DFT results

Q: What does DFT-r2SCAN give for an In atom (bonded to 5 O at 2.04 to 2.34 Å) in amorphous mixed oxide of indium, gallium and zinc in the atomic proportions 3:1:2 (sample 7, generated by quenching, no defect introduced) (remark: such values missed their lab check, which had only other elements; a learned potential made the glass)?
A: The quadrupole coupling C_Q of ¹¹⁵In is -381 MHz and the field-gradient asymmetry η is 0.57.

Task: estimate the transition-state theory on RPBE with r2SCAN+rVV10's prefactor result for a single iridium adatom on ruthenium (0001) subjected to 3% in-plane biaxial compression (remark: not checked against measurements).
Answer: rate per path of hopping in the easiest direction (25 °C) 1.4e+06 s⁻¹, rate per path of hopping in the easiest direction (100 °C) 2.4e+07 s⁻¹, rate per path of hopping in the easiest direction (250 °C) 6.6e+08 s⁻¹ and rate per path of hopping in the easiest direction (400 °C) 4.1e+09 s⁻¹

Q: What does optB88-vdW//rev-vdW-DF2 give for the reaction RhCp(CO)* → Rh(CO)* + (Cp)* on Al/Rh-terminated RhAl(110) (remark: this method puts whole depositions too far uphill)?
A: The reaction energy (each species adsorbed separately) is 0.64 eV.

Q: What does LDA on r2SCAN geometries give for slip by 1/6[11$\bar{2}$] on the (111) plane in AlSb (F$\bar{4}$3m) (slip between the narrowly spaced planes (glide set), 10×10²⁰ valence-band holes per cubic centimetre) (remark: not checked against measurements)?
A: The unstable stacking fault energy (relaxed only along the normal) is 853 mJ/m² and the fault energy after the whole slip (relaxed only along the normal) is 18.1 mJ/m².

Task: estimate the r2SCAN-D4//ωB97X-D3(BJ) result for Si⁺ production in the gas phase through e⁻ + SiS → Si⁺ + S + 2e⁻ (remark: not checked against measurements).
Answer: thermochemical threshold energy at 0 K 14.54 eV

Task: estimate the LAK on r2SCAN geometries result for a Ga atom (neighbours O at 1.77, 1.78 and 1.83 Å; nearest metal Ga at 2.90 Å; 2.96 Å from the defect) at an O vacancy (charge +2; the missing O was bonded to 1 In, 1 Ga and 2 Zn; nearest metals Zn at 2.4 Å, In at 2.5 Å, Zn at 2.7 Å, Zn at 2.9 Å and Ga at 3.0 Å) in amorphous mixed oxide of indium, gallium and zinc in the atomic proportions 1:1:2 (remark: such values missed their lab check; a learned potential made the glass; includes a lasting rearrangement of the glass).
Answer: quadrupole coupling C_Q of ⁷¹Ga 62.0 MHz and field-gradient asymmetry η 0.28

Task: estimate the ωB97M-V/SMD//B3LYP-D4 result for TS2 (GaCl$_{2}$(H$_{2}$O)-PH$_{2}$ + HF, Ga–P cleavage, GaP cluster model, aq.) (3 further explicit waters, etchant at 1 mol/L, a path on which the metal first binds the new group; at this point: H transfer).
Answer: Ga-P Wiberg bond order (bond to the leaving group) 0.80, intrinsic atomic orbital charge on the central Ga 0.89 e and intrinsic atomic orbital charge on the leaving P 0.09 e

Task: estimate the HSE06+D3(BJ)//r2SCAN+rVV10 result for Co_6 cluster supported on a MoSe$_{2}$ monolayer (lowest-energy structure found, unreacted with the surface) (remark: the same calculation in r2SCAN+rVV10 missed its lab check; rests on an intact structure that is metastable against reacting with the surface; the program warned about an electronic state).
Answer: energy to split into adsorbed clusters of 4 and 2 atoms 1.95 eV

Q: What does B2GP-PLYP-D3(BJ)//ωB97X-D3(BJ) give for the gas-phase dissociative ionization e⁻ + BH(NEt2) → BH⁺ + NEt2 + 2 e⁻ (remark: not checked against measurements)?
A: The thermochemical threshold energy at 0 K is 14.22 eV.

Task: estimate the ωB97M-V//r2SCAN+rVV10 with a CCSD(T) cluster correction result for the reaction Si3H8(g) + H* → SiH3* + Si2H6(g) (exchange with a surface group; the molecule's Si atom gives one of its own H atoms to the leaving group, and takes the surface's) at a surface Si atom at a step's edge on H-terminated Si(001)-(2×1) with nonrebonded SB steps (4.73 nm² surface cell) (remark: not checked against measurements).
Answer: adsorption energy before reaction (negative if bound) -0.49 eV, reaction energy (from the separated reactants to the separated products) -0.15 eV, reaction energy (from the separated reactants to the adsorbed products, before desorption) -0.50 eV and desorption energy of the gaseous product 0.35 eV

Q: What does r2SCAN+rVV10 give for H2 adsorbed on AlN(0001), with NH2 on three in four of the top Al atoms and NH3 on the rest, carrying the product of N-H* + Mo(NtBu)2(NMe2)2 → N-Mo(NtBu)2(NMe2)* + HNMe2 (1.00 nm² supercell) (remark: not checked against measurements; the polar slab has an unscreened field; the precursor's own reaction is doubtful)?
A: The molecular adsorption energy (negative if bound) is -0.10 eV.

Task: estimate the RPBE result for H$_{2}$O$_{2}$(ads) on bare cubic-phase TaN(100), distorted (coverage 0.65 per nm², reacted: split into 2 × OH (on Ta), 1 O-O bond opened) (remark: the same calculation in r2SCAN+rVV10 missed its lab check; the thin slab distorts; the surface is metastable, as it has a lower form; other products may be lower).
Answer: reactive adsorption energy from the gas (negative if exothermic) -6.03 eV

Task: estimate the r2SCAN+rVV10 result for chromium atom replacing hafnium in a free-standing 1T-HfS$_{2}$ monolayer (remark: depends on the cell's size; not checked against measurements).
Answer: formation energy when neutral (from bcc Cr and hcp Hf) 3.73 eV

Task: estimate the DD-RSH-CAM result for F-site B in rutile MgF$_{2}$ (remark: this charge state isn't settled).
Answer: distance from the B atom to its nearest neighbour, F (charge +4) 1.35 Å, displacement of the B atom from the lattice site (charge +4) 1.77 Å, distance from the B atom to its nearest neighbour, F (charge +2) 1.45 Å, displacement of the B atom from the lattice site (charge +2) 1.67 Å, distance from the B atom to its nearest neighbour, Mg (charge 0) 2.23 Å and displacement of the B atom from the lattice site (charge 0) 0.11 Å

Task: estimate the r2SCAN+rVV10 result for the reaction [C6H13S]* + HfCp(NMe2)3 → NMe2* + [C6H13S]Hf(C5H5)(NMe2)2 (HfCp(NMe2)3 = (cyclopentadienyl)tris(dimethylamido)hafnium) at a full inhibitor layer of hexanethiol (bound by HexSH + OH* → C6H13S* + H2O; 4.2 per nm²), less one molecule per cell, on amorphous HfO$_{2}$ film surface with an areal OH density of 6.7/nm² (1.19 nm² supercell) (remark: not checked against measurements; from a constrained structure, not a true saddle; one patch of a glass that a learned potential made).
Answer: transition-state energy (relative to the separated reactants) 0.68 eV and activation barrier (from the adsorbed state) 1.59 eV

Task: estimate the r2SCAN+rVV10 result for the reaction SiH2Cl2(g) → SiHCl2* + H* (dissociative adsorption) at the two atoms of one dimer (bare Ge and bare Ge) on Si(001)-(2×1) with all other surface sites capped by H (2.36 nm² surface cell) (remark: this method missed its lab check on barriers).
Answer: activation barrier (from the adsorbed state) 0.46 eV, transition-state energy (relative to the separated reactants) 0.03 eV, reverse barrier 1.95 eV and overall barrier (largest rise from any state to a later one) 0.46 eV

Task: estimate the DFT (LDA) result for Pca2_1 Hf$_{0.5}$Zr$_{0.5}$O$_{2}$:(La,Gd) with 3.12% La and 3.12% Gd on the cation sublattice and 1.56% charge-compensating V_O on the O sublattice (stress-free, one Hf$_{15}$Zr$_{15}$LaGdO$_{63}$ SQS, monodomain, 1 = long axis, 3 = polarization direction with fluorite as the nonpolar reference) (remark: not checked against measurements).
Answer: piezoelectric constant e33 -1.71 C/m², piezoelectric constant e31 -1.07 C/m², piezoelectric constant e32 -1.65 C/m², piezoelectric constant e15 -0.13 C/m² and piezoelectric constant e24 0.71 C/m²

Task: estimate the r2SCAN + Kubo-Greenwood on PBEsol geometries result for random substitution of silicon by iridium in IrSi (Pnma) (concentration 24% on the silicon sublattice, 12.0 per 100 sites overall, frozen ions, orientationally averaged) (remark: not checked against measurements; part may come from the host's own distortion; many defects may have changed form on relaxing; a cell changed shape, which a film might not allow).
Answer: residual resistivity 212 μΩ cm and residual resistivity per defect concentration 18 μΩ cm per % of sites

Q: What does HSE06 on r2SCAN geometries give for a Zn atom (bonded to 4 O; to 5 O without the defect; 3.99 Å from the defect) at interstitial H (charge -1; as H on metal; nearest metals Ga at 1.6 Å, Zn at 1.8 Å, Zn at 2.9 Å, Zn at 3.2 Å and Zn at 3.3 Å) in amorphous InGaZnO4 (remark: such values missed their lab check; a learned potential made the glass; the structure isn't a minimum in HSE06; usually not the lowest form at this charge)?
A: The quadrupole coupling C_Q of ⁶⁷Zn is 19.4 MHz.

Task: estimate the HSE06 (relaxed in HSE06) result for an O vacancy holding two H in amorphous Ga2O3 (mean over sites) (remark: a learned potential made the glass; not checked against measurements).
Answer: reaction energy per H of filling the vacancy from H2 gas (negative if favourable) (charge 0 when empty and 0 when filled, Fermi level at the conduction band minimum) 0.27 eV and reaction energy per H of filling the vacancy from H2 gas (negative if favourable) (charge +2 when empty and 0 when filled, Fermi level at the conduction band minimum) -0.73 eV

Q: What does transition-state theory on rev-vdW-DF2//r2SCAN+rVV10 give for the reaction O-[C4H12NSi]* + MoCp2H2 → O-MoH(C5H5)2* + [C4H12NSi]H (MoCp2H2 = bis(cyclopentadienyl)dihydridomolybdenum) at a full inhibitor layer of bis(dimethylamino)dimethylsilane (bound by SiMe2(NMe2)2 + H* → SiC4H12N* + C2H7N; 2.1 per nm²) on amorphous SiO2 with 4.1 OH per nm² (1.45 nm² cell, gas at 10 Pa) (remark: not checked against measurements; from a constrained structure, not a true saddle; one patch of a glass that a learned potential made; the slab has a lower form; with estimated vibrations)?
A: The log10 of the net rate per site in s⁻¹, ignoring competing reactions (150 °C) is -38.5, the log10 of the net rate per site in s⁻¹, ignoring competing reactions (250 °C) is -31.3 and the log10 of the net rate per site in s⁻¹, ignoring competing reactions (350 °C) is -26.3.

Task: estimate the DD-RSH-CAM result for C-site Ca in 4H-SiC (substitutional site 2b, coordination number 4 with Si ligands, mean bond length at the site 1.88 Å) (remark: a further charge may be stable; a charge may not be stable).
Answer: lowest stable charge -2 e

Task: estimate the DFT-PBEsol result for the fcc Cu(001) / Al-terminated CsCl-type RuAl(001) junction (written bottom/top, 13:10 surface unit cells matched, mismatch strain up to 1.7%, each crystal twisted by 15° from the previous one (close-packed rows)) (remark: the same calculation in r2SCAN missed its lab check; an idealized interface).
Answer: work of adhesion (between the lower Cu and the upper RuAl) 2.51 J/m²

Task: estimate the DFT-r2SCAN result for a Zn atom (bonded to 5 O; 3.58 Å from the defect) at an O vacancy (charge 0; the missing O was bonded to 4 In; nearest metals In at 1.9 Å, In at 2.1 Å, In at 2.2 Å, In at 2.4 Å and Zn at 3.5 Å) in a-InZnO (In:Zn = 1:1) (remark: not checked against measurements; a learned potential made the glass; it may ionize in a larger cell; with the core hole its sign may differ).
Answer: initial-state Zn 1s binding-energy shift (relative to its element's mean in the defect-free film) -0.30 eV and initial-state Zn 1s binding-energy shift (relative to the same atom without the defect) -0.07 eV